Compound, Functional, Work of separation [J/m²], Shortest distance across [Å], Interface dipole [eV]
film of ScPtSb(110) (F4̄3m) on MoO₃(100) (Pnma), r2SCAN+rVV10, 1.41, 1.98, -2.37